First-principles data

RPBE//r2SCAN+rVV10 gives the removal of one surface atom as Ni(g) on bare NiAl(110) (0.92 nm² cell) (remark: not checked against measurements; an upper bound) a ΔE_removal at the most favorable site found, with any ligands drawn from the surface of 5.21 eV. HSE06 on r2SCAN geometries predicts that an O atom (bonded to 1 In and 2 Ga; 2.93 Å from the defect) at an O vacancy holding one H (charge +1; as H on metal; the missing O was bonded to 1 In, 2 Ga and 1 Zn; nearest metals Ga at 1.9 Å, Ga at 2.2 Å, In at 2.3 Å, Zn at 2.5 Å and Ga at 3.0 Å) in amorphous InGaZnO4 with a low mass density of 4.75 g cm⁻³ (remark: such values missed their lab check; a learned potential made the glass) has a nuclear quadrupole coupling constant C_Q of ¹⁷O of 5.98 MHz. r2SCAN+rVV10 predicts that the tetragonal (P42/nmc) phase of HfO2 doped with Gd on 6.25% of cation sites, with 1.56% of the O sites vacant for charge compensation (clamped to the polar phase's (001) plane at +1% biaxial strain, in its own lowest orientation, one quasi-random Hf30Gd2O63 cell) (remark: the tetragonal cell is distorted, and is tetragonal only on average) has a mean q_B(Gd) of 2.21 e, a mean q_B(Hf) of 2.72 e and a mean q_B(O) of -1.36 e. PW6B95-D3(BJ)//ωB97X-D3(BJ) gives the bimolecular gas-phase insertion step SiCl2 + SiCl4 → Si2Cl6 a ΔH_r(T = 298 K) of -140.8 kJ/mol. PBE0-D3(BJ)//ωB97X-D3(BJ) gives gaseous ZrCl4(NCMe) (name: (acetonitrile)tetrachlorozirconium) (remark: not checked against measurements) a vertical ionization energy of 10.33 eV, an AIE of 9.44 eV, a vertical electron affinity (VEA) of 0.77 eV, an electron affinity (adiabatic, anion in loosely held pieces) of 1.31 eV and an anion vertical detachment energy (anion consists of loosely bound fragments) of 2.59 eV. rev-vdW-DF2//r2SCAN+rVV10 predicts that the reaction O-H* + Zr(NMe2)4 → O-Zr(NMe2)3* + HNMe2 (first ligand exchange) on monoclinic HfO2(-111) with hydroxyl coverages of 2.3 OH/nm² (terminal) and 2.3 OH/nm² (bridging) (1.31 nm² cell) (remark: r2SCAN+rVV10 missed its lab check on barriers; includes a rearrangement after desorption) has an overall reaction barrier, maximum energy rise from any state to a subsequent state, including product desorption of 0.03 eV. transition-state theory with Eckart tunneling on PBE0-D3(BJ)//ωB97X-D3(BJ) predicts that the gas-phase reaction HfCp2Cl2 + Si(OH)2(OSiH3)2 → Hf(OSi(OH)(OSiH3)2)Cp2Cl + HCl (second reactant: a molecular model of a geminal silanol; surface modeled: silica) (remark: not checked against measurements; overstated, as the saddle lies below the reactants) has a decadic logarithm of the reaction rate constant in cm³ per molecule per second at 100 °C in the high-pressure limit of -16.5, a decadic logarithm of the reaction rate constant in cm³ per molecule per second at 200 °C in the high-pressure limit of -16.8, a decadic logarithm of the reaction rate constant in cm³ per molecule per second at 300 °C in the high-pressure limit of -17.1 and a decadic logarithm of the reaction rate constant in cm³ per molecule per second at 400 °C in the high-pressure limit of -17.2. scalar-relativistic r2SCAN predicts that the isolated neutral Al–Hg diatomic system (lowest electronic state found, positive if the Hg end is positive) has a dipole moment at a separation of 0.25 Å of -3.96 D, a dipole moment at a separation of 0.3 Å of -4.71 D, a dipole moment at a separation of 0.35 Å of -2.91 D, a dipole moment at a separation of 0.4 Å of -1.57 D, a dipole moment at a separation of 0.45 Å of -0.62 D and a dipole moment at a separation of 0.5 Å of -0.05 D. r2SCAN-D4//PBE0-D3(BJ) predicts that the gas-phase reaction [PbMe2]2 → 2 PbMe2 (remark: not checked against measurements) has a dissociation enthalpy (T = 298 K) of 67.1 kJ/mol. r2SCAN ΔSCF on r2SCAN+rVV10 geometries predicts that a Cl atom (bonded to Mo; Cl-Mo 2.24 Å) of intact adsorbed MoOCl4 on dried amorphous SiO2, with strained, exposed Si and 1.4 free OH per nm² (coverage 0.69 per nm²) (remark: not checked against measurements; one small patch, and a learned potential made the glass; the surface is metastable, as it has a lower form; at best metastable, as a reacted form is lower; less sure, as electrons probably drifted into a level that the hole pulls down) has a ΔBE(Cl 2p3/2) vs. Cl bonded to Mo in MoOCl4(g) of 0.22 eV and a final-state contribution to the Cl 2p3/2 core-level shift relative to Cl bonded to Mo in gas-phase MoOCl4 of -0.86 eV. rev-vdW-DF2 predicts that AlF adlayer on Al-terminated Al3Ti(110) (1.4 nm² cell) (remark: at best metastable in rev-vdW-DF2) has a φ (coverage 10.7 nm⁻²) of 4.46 eV and a φ (coverage 12.9 nm⁻²) of 5.90 eV. LC-ωPBE-D3(BJ)/SMD//B3LYP-D4 predicts that the reaction of Br2 with Te(GeH3)(GeH2OH) in water to give TeBr(GeH3) and GeH2Br(OH) (undissociated molecules at 1 mol/L in pure water, no explicit solvent) (remark: checked against only a few measurements) has a Δ_rG(25 °C) of -149.0 kJ/mol. r2SCAN+rVV10 gives Sr-doped ferroelectric HfO2 (Pca21, 6.25% cation substitution, 3.12% of O sites vacant for charge compensation) with dopants filling adjacent (001) cation planes one after another (stress-free, Hf30Sr2O62 cell) a mass density ρ of 10.067 g/cc and an effective frequency of the polar phonons of 291 cm^-1. RPBE//rev-vdW-DF2 predicts that scission of chemisorbed SiBr into Br and Si adatoms on Si-terminated TaSi2(10-12) (remark: not checked against measurements) has a reaction energy relative to isolated adsorbed species, without coadsorbate interactions of -0.07 eV. transition-state theory on optB88-vdW//r2SCAN+rVV10 predicts that the reaction Ru(tmm)(CO)3 → RuC7H6O3* (in which the surface's Si-N bond parts; Ru(tmm)(CO)3 = tricarbonyl(trimethylenemethane)ruthenium) on amorphous Si2N2O with surface coverages of 1.7 nm⁻² for NH2, 3.4 nm⁻² for OH and 3.4 nm⁻² for NH (1.18 nm² cell, gas at 10 Pa) (remark: r2SCAN+rVV10 missed its lab check on sticking probabilities; its edge-sharing tetrahedra may be unusually reactive; one patch of a glass that a learned potential made; the slab has a lower form; with estimated vibrations) has a log10 of the net turnover frequency in s⁻¹ at 150 °C, neglecting competing reactions of -16.6, a log10 of the net turnover frequency in s⁻¹ at 250 °C, neglecting competing reactions of -13.6, a log10 of the net turnover frequency in s⁻¹ at 350 °C, neglecting competing reactions of -11.5 and a log10 of the net turnover frequency in s⁻¹ at 450 °C, neglecting competing reactions of -10.2. r2SCAN+rVV10 gives tricarbonyl(1,3-cyclohexadiene)ruthenium adsorbed on OH-terminated amorphous Al2O3 (7.2 OH nm⁻²) (1.11 nm² cell) (remark: one patch of a glass that a learned potential made; the slab has a lower form) a shortest distance from the molecule's O to the surface's Al of 2.29 Å and a net Bader charge of the adsorbed molecule of -0.02 e. r2SCAN meta-GGA predicts that interstitial molybdenum (Mo_i) in cubic yttria has a nearest-neighbor Mo-O distance (charge state 0) of 2.30 Å. B2GP-PLYP-D3(BJ)//ωB97X-D3(BJ) predicts that the gas-phase dissociative electron attachment e⁻ + RuCpMe → RuCp⁻ + CH3 (remark: not checked against measurements; a ground state's spin is unsure) has a 0 K thermochemical threshold energy of 2.57 eV. r2SCAN with HSE06 band edges gives niobium replacing gallium (Nb_Ga) in zinc-blende gallium arsenide (F-43m, cubic) (remark: such peaks were too low in GaN) a luminescence band maximum for radiative capture of an electron by the defect with charge +1 of 0.93 eV. PBEsol on r2SCAN+rVV10 geometries predicts that perovskite SrTiO3 with 2 interstitial H and 1 Sr vacancy in 4 formula units (lowest arrangement found, stress-free, space group Cm, pseudocubic axes a ≤ b ≤ c) (remark: not checked against measurements) has an average Born effective charge of Sr along the a axis of 2.47 e, a ⟨Z*_bb⟩ of Sr of 2.49 e, a site-averaged BEC of Sr along c of 2.67 e, an average Born effective charge of Ti along the a axis of 7.02 e, a ⟨Z*_bb⟩ of Ti of 6.18 e and a site-averaged BEC of Ti along c of 5.43 e. a collision-limit estimate on r2SCAN-D4//PBE0-D3(BJ) predicts that the gas-phase reaction Ga(triaz)3 → Ga(triaz)2 + triaz (triaz: 1,3-diisopropyltriazenido) (remark: not checked against measurements) has an upper bound on log10(k∞/s⁻¹) at 200 °C of -12.8, an upper bound on log10(k∞/s⁻¹) at 300 °C of -6.6 and an upper bound on log10(k∞/s⁻¹) at 400 °C of -2.3. RPBE on r2SCAN+rVV10 geometries gives a short-circuited Ru(0001)/Hf0.5Zr0.5O2(111)/Ru(0001) capacitor with a polar Pca2_1 film (6 cation planes thick, ordered alloy, hcp Ru strained to fit the film, abrupt single-domain model, polarization counted from cubic fluorite, with 1/4 O added for each outermost cation at its top interface) (remark: not checked against measurements) an interface-averaged electron Schottky barrier in the up-polarized state minus that in the down-polarized state of -0.06 eV and an E_up − E_down per unit area of -0.35 J/m^2. RPBE gives O segregated to the coincidence interface between Cu(001) and TiN(001) (one solute atom per 0.83 nm², matched at 13:9 surface cells, rotated by 33.7°, TiN strained by 1.5% and 1.5%) (remark: not checked against measurements; an idealized interface, with no sites tried inside the TiN) a segregation energy at the most stable site, relative to an interstitial site in bulk Cu (negative = favorable segregation) of -1.96 eV. ωB97M-V/SMD//B3LYP-D4 gives the first transition state in the aqueous cleavage of the Si-N bond of Si(OH)3-NHSi(CH3)3 (a cluster model of SiCN) by acid hydrolysis with H3O⁺ (3 further explicit waters, etchant at 1 mol/L, associative path; at this point: Si-O forms) (remark: the vibrations don't confirm a saddle) a Si(central)–N(leaving) Wiberg index of 0.54, an IAO net charge q(Si) of the central atom of 1.88 e, an IAO partial charge of the leaving nitrogen atom of -0.93 e and a Wiberg bond index (WBI) for the incipient Si–O bond of 0.17. transition-state theory on r2SCAN+rVV10 gives the reaction O-H* + AlCl3 → O-AlCl2* + HCl (first ligand exchange) on hydroxylated wurtzite ZnO(0001) with 5.6 bridging OH/nm² (1.08 nm² cell) (remark: this method missed its lab check on barriers; the polar slab has an unscreened field) a log10(k/s⁻¹) from an intermediate at 100 °C of -15.1, a log10(k/s⁻¹) from an intermediate at 200 °C of -9.0, a log10(k/s⁻¹) from an intermediate at 300 °C of -5.0 and a log10(k/s⁻¹) from an intermediate at 400 °C of -2.1. r2SCAN meta-GGA predicts that an O vacancy holding one H in amorphous In-Zn oxide (In:Zn = 1:3) (charge -1, with H bonded to Zn at 1.74 Å, Zn at 1.80 Å, and 2.66 Å from the nearest O) (remark: a learned potential made the glass; this method's wavenumbers just missed their lab check) has a highest harmonic vibrational frequency of H of 1285 cm^-1 and a H Bader charge of -0.47 e. a mean-field microkinetic model on RPBE//rev-vdW-DF2 (worse than guessing on published processes) predicts that Ni2Si thermal ALD (Ni(CO)4 → SiH3CH3) on Ni-terminated delta-Ni2Si(100) (b < a < c) (doses: 10 Pa for 2 s then 100 Pa for 10 s, with 5 s purges) (remark: this model missed its lab check; growth from the precursor alone may be false; the model has no sink for the precursor's carbon, so any that stays limits growth; saturation is unsure, as dense layers rebuild the surface; unlimited, CVD-like growth from an endless supply of gas, off the film's composition, with solid C favoured) has a net areal density of Ni atoms added per cycle at 200 °C of 1800 atoms/nm², a net areal density of Si atoms added per cycle at 200 °C of 3700 atoms/nm², a net areal density of Ni atoms added per cycle at 300 °C of 30000 atoms/nm², a net areal density of Si atoms added per cycle at 300 °C of 32000 atoms/nm², a net areal density of Ni atoms added per cycle at 400 °C of 120000 atoms/nm² and a net areal density of Si atoms added per cycle at 400 °C of 130000 atoms/nm². PBE0-D3(BJ)//ωB97X-D3(BJ) gives the reaction of RhCl(CO)2 with Si2Cl6 to form Rh(SiCl3)(CO)2 and SiCl4 in the gas phase (remark: not checked against measurements) a TS enthalpy at 298 K relative to separated reactants (singlet pathway, step 2 of 2) of -80.9 kJ/mol. HSE06 hybrid DFT predicts that the carbon–lithium complex (C_O–Li_i) in beta-gallium(III) oxide (C2/m, monoclinic) (in its lowest form at each charge) (remark: not checked against measurements) has a relaxation volume ΔV_rel of the -1 charge state, Fermi energy at the valence band edge of 14.7 Å3, a relaxation volume of the defect with charge -1, electron chemical potential at the CBM of 7.3 Å3, a ∂E^f/∂ε_biax, (001) plane, tensile ε > 0, q = -1, E_F = VBM of -268 meV/% and a strain derivative of the defect formation energy under uniaxial tension along [100], charge state -1, Fermi level at the VBM of -146 meV/%. r2SCAN meta-GGA predicts that zirconium replacing boron (Zr_B) in Al7BN8 (Cm, monoclinic) (an ordered alloy) (remark: may be far off, from a poor partition) has a Bader charge of the Zr atom in charge state +1 of 2.34 e, a Bader charge of the Zr atom in charge state 0 of 1.96 e and a Bader charge of the Zr atom in charge state -1 of 2.29 e. RPBE on r2SCAN geometries gives ruthenium diffusion by exchange with a vacancy in Mo2C (dimolybdenum carbide) (Pbcn, orthorhombic) (on Mo's site, paired with a vacancy of Mo, axes a < c < b, rich limits set by the pure elements or spontaneous vacancies, ignoring other compounds) (remark: the same calculation in r2SCAN missed its lab check; a lower path may be missing; diffusion in real samples may be far faster) an activation energy of diffusion with equilibrium vacancies, Mo-rich of 4.73 eV and an activation energy of diffusion with equilibrium vacancies, C-rich of 4.46 eV. ωB97X-D3(BJ) gives gaseous GeCl3(OAc) (name: (acetato)trichlorogermane) a smallest chlorine–germanium–oxygen angle of 84 deg, a largest ∠Cl–Ge–O of 155 deg and a θ(O–Ge–O) of 53 deg.